Within PBEsol, the orthorhombic InAl$_{2}$As$_{2}$Sb(0 1 0) surface (space group Imm2) (8.5 Å film) is found to have a surface energy of 0.64 J/m2. tetragonal HfTiTa$_{2}$O$_{8}$ (space group I4/mmm) was studied in LDA, where its largest spin moment on one atom equals 0.817 μB. Within PBE, the rhombohedral Pb$_{3}$Si$_{5}$(11$\bar{2}$0) surface (space group R3m) (10.7 Å film) is found to have a density of states within about 0.2 eV of the Fermi level of 0.311 states/eV per atom. N replacing O (2-fold site) in trigonal K$_{2}$Pb$_{2}$Si$_{2}$O$_{7}$ (space group P$\bar{3}$) (1 in 14) was studied in PBE (remark: doubtful), where its net spin moment of the cell equals 1 μB and its largest spin moment on one atom equals 0.449 μB. In experiments on SiO2 (quartz, P3121), the mean surface energy is 0.78 J/m² (powder). The (0001) surface of alpha-quartz SiO2 (space group P3221) (14.7 Å film) was studied in r2SCAN (remark: doubtful: it includes the strain energy of another functional's geometry), where its surface energy equals 2.51 J/m2. A neutral P-on-Mo antisite in trigonal molybdenum phosphide (MoP) (space group P3m1) (36-atom cell) was studied in PBE, where its mean outward shift of the defect site's first shell of neighbours equals -0.010 Å and its largest shift of a host atom equals 0.071 Å. The (010) surface of PbSnTe2 (space group C2/m) (11.5 Å film) was studied in r2SCAN+rVV10, where its ionization energy equals 4.49 eV. As measured, HfO2 (phase not stated) has an electron affinity of 2.7 eV. The (010) surface of HfO2 (space group Pca21) (15.1 Å film) was studied in PBEsol, where its electron affinity equals 3.54 eV. A neutral Pd-on-Se antisite in orthorhombic PdSe2 (space group Pbca) (24-atom cell, Pd-rich) was studied in rVV10, where its formation energy equals 0.44 eV. Experiment gives bulk CuGaSe2 (I-42d) a band gap of 1.68 eV (bulk). The (110) surface of chalcopyrite CuGaSe2 (space group I-42d) (4.0 Å film) was studied in PBE+D3(BJ), where its calculated smallest direct gap equals 1.976 eV. Within rVV10, rhombohedral MnSbS$_{3}$ (space group R$\bar{3}$) is found to have a largest spin moment on one atom of 2.527 μB. The (11-20) surface of MgZnO2 (space group P3m1) (8.2 Å film) was studied in PBE, where its ionization energy equals 5.74 eV.